[r2SCAN+rVV10] C8H10O5 (P21): electron density of states mass = 6.6 m_e, effective density of conduction states at 300 K = 4.3e+20 per cm³, distance to the next conduction band = 0.26 eV, hole mass = 11 m_e, hole density of states mass = 9.5 m_e, effective density of valence states at 300 K = 7.3e+20 per cm³
[r²SCAN] Hf4Ni15Sn (P4/mmm): interband ε2 (0.5 eV) = 15, interband ε2 (0.75 eV) = 17, interband ε2 (1 eV) = 38, interband ε2 (1.25 eV) = 38, interband ε2 (1.5 eV) = 43, interband ε2 (2 eV) = 34
[r2SCAN+U+rVV10] cobalt uranium iodide CoUI6 (P-1): magnetic moment = 0.0 μB per atom
[r²SCAN] potassium mercury fluoride K3HgF7 (Cm): volume = 17 Å³ per atom
[r²SCAN] Y-Pt-In compound YPt2In3 (P6/mmm): electrons per atom (filled shells, Y 4d) = 1.9, band centre from the Fermi level (filled shells, Y 4d) = -2.14 eV, electrons per atom (filled shells, Pt 5d) = 9.1, band centre from the Fermi level (filled shells, Pt 5d) = -3.33 eV, electrons per atom (filled shells, In 5s) = 1.0, band centre from the Fermi level (filled shells, In 5s) = -6.79 eV
[r²SCAN] Ti-Ru-Ga compound Ti4Ru3Ga (P4/mmm): resistivity times mean free path along worst axis = 30.8 ×10⁻¹⁶ Ω m²
[r²SCAN] lanthanum gallium oxide La2Ga4O9 (Pbam): shear modulus = 54.0 GPa, Young's modulus = 141 GPa, Poisson ratio = 0.30, density = 5.88 g/cm³, hydrostatic bulk modulus = 118 GPa, universal anisotropy index = 0.40
[r²SCAN] scandium phosphide Sc5P3 (P63/mcm): resistivity times mean free path along worst axis = 28.0 ×10⁻¹⁶ Ω m²
[r²SCAN] ordered Hf0.5Zr0.5Ge (R-3m): calculated band gap = 0.0 eV
[r²SCAN] Cu10Sn3 (P63/m): bulk modulus = 129 GPa
[r²SCAN] palladium telluride Pd13Te2 (P-1): elastic constant (C44) = 45.6 GPa, elastic constant (C55) = 30.1 GPa, elastic constant (C66) = 55.5 GPa, elastic constant (C14) = 1.4 GPa, elastic constant (C15) = -5.0 GPa, elastic constant (C16) = 5.8 GPa
[r²SCAN] Co-Ni-Zn compound CoNi5Zn6 (Cmmm): mean Bader charge (Co) = -0.06 e, mean Bader charge (Ni) = -0.24 e, mean Bader charge (Zn) = 0.21 e
[r²SCAN] antifluorite Rh2As: shear modulus = 79.7 GPa, Young's modulus = 212 GPa, Poisson ratio = 0.33, density = 10.1 g/cm³, hydrostatic bulk modulus = 211 GPa, universal anisotropy index = 0.78
[r²SCAN] Ca-Zn-Bi compound Ca5Zn2Bi (I4/mcm): plasma frequency = 2.52 eV, rms Fermi velocity = 3.22 ×10⁵ m/s, resistivity times mean free path = 28.2 ×10⁻¹⁶ Ω m², lowest plasma frequency = 1.79 eV, highest plasma frequency = 2.82 eV, resistivity times mean free path along best axis = 23.9 ×10⁻¹⁶ Ω m²
[HSE] AsOF (Cc): calculated band gap = 5.5 eV
[r²SCAN] Sr-Pd-Pt compound Sr6PdPt2 (P-31m): unscreened plasma energy of free electrons = 2.17 eV, least unscreened plasma energy over polarisations = 1.65 eV, lowest plasmon = 6.26 eV, plasmonic quality −ε1/ε2 at 633 nm = 0.71, sunlight absorbed by an opaque piece = 47 %, daylight through a 10 nm film = 55 %
[r²SCAN] CoCu7SrBa7O24 (R3m): mean Bader basin volume (Ba) = 19.8 Å³, mean Bader basin volume (Sr) = 15.2 Å³, mean Bader basin volume (Cu) = 7.5 Å³, mean Bader basin volume (Co) = 6.6 Å³, mean Bader basin volume (O) = 11.4 Å³
[r²SCAN] tantalum niobium boride Ta3Nb2B6 (Cmmm): width of hyperbolic range = 0.00 eV, mean interband ε2 from 800 to 2500 nm = 38
[r²SCAN] Sc-Rh-Pt compound Sc4Rh2Pt3 (C2/m): wavelength (dip in reflectance) = 440 nm, reflectance (dip in reflectance) = 41 %
[r2SCAN+rVV10] Sr3SbAs (P21/c): mean Bader charge (Sr) = 1.37 e, mean Bader charge (Sb) = -2.06 e, mean Bader charge (As) = -2.05 e
[r2SCAN+U] MnFe3V2(PO4)6 (P1): mean Bader charge (Mn) = 1.97 e, mean Bader charge (Fe) = 2.04 e, mean Bader charge (V) = 2.07 e, mean Bader charge (P) = 3.90 e, mean Bader charge (O) = -1.49 e
[r2SCAN+U] Ni2CdAsO6 (P1): electron mass (at 2° from a) = 3.7 m_e, electron mass (at 3° from c) = 9.6 m_e
[r²SCAN] Cu3Pb2B4O11 (P2/c): electron mass (along b) = 25 m_e, electron mass (at 3° from c) = 32 m_e
[r2SCAN+U] copper nickel fluoride Cu2NiF6 (C2/m): electron density of states mass = 2.6 m_e, effective density of conduction states at 300 K = 1e+20 per cm³, distance to the next conduction band of its spin = 0.32 eV, distance to the conduction bottom of the other spin = 2.60 eV, hole mass = 2.9 m_e, hole density of states mass = 2.4 m_e
[r2SCAN+rVV10] barium thorium titanium sulfide Ba2ThTiS6 (C2/m): electrons per atom (filled shells, Ba 5p) = 6.0, band centre from the valence band top (filled shells, Ba 5p) = -12.28 eV, electrons per atom (filled shells, Th 6d) = 2.5, electrons per atom (filled shells, Th 5f) = 0.7, band centre from the valence band top (filled shells, Th 5f) = -1.36 eV, electrons per atom (filled shells, Ti 3d) = 2.5
[r2SCAN+rVV10] CuGdSrTeSe2 (Cmcm): field gradient Vzz (Te) = -10.8 ×10²¹ V/m², field gradient's asymmetry (Te) = 0.08, field gradient Vzz (Se) = 9.67 ×10²¹ V/m², field gradient's asymmetry (Se) = 0.19
[r2SCAN+rVV10 shifted to the HSE06 gap] InBa2AsO (P21/m): calculated onset above band gap = 0.21 eV, onset of direct absorption at 10 per μm = 1.70 eV, direct absorption at 589 nm = 17 per μm, efficiency of an ideal solar cell 0.5 μm thick by direct absorption = 25.4 %
[r²SCAN] Ti-Zn compound TiZn5 (Cmmm): formation energy = -0.1 eV per atom
[r²SCAN] thulium ruthenium boride TmRu4B4 (I41/acd): electrons per atom (filled shells, Tm 5d) = 1.9, band centre from the Fermi level (filled shells, Tm 5d) = -3.02 eV, electrons per atom (filled shells, Ru 4d) = 7.2, band centre from the Fermi level (filled shells, Ru 4d) = -2.87 eV, electrons per atom (filled shells, B 2p) = 2.4, band centre from the Fermi level (filled shells, B 2p) = -4.31 eV
[r²SCAN] Y-Ni compound Y3Ni4 (Immm): volume = 19 Å³ per atom
[r²SCAN] Rh-Zn-Ga compound Rh4ZnGa3 (Pmmm): mean Bader charge (Rh) = -0.63 e, mean Bader charge (Zn) = 0.51 e, mean Bader charge (Ga) = 0.67 e
[r²SCAN] Ag2BaGeF8 (P2/m): gap slope with pressure = 34.5 meV/GPa, calculated gap slope with log volume = -1.11 eV, calculated least direct gap slope with log volume = -1.11 eV, hydrostatic bulk modulus = 32.3 GPa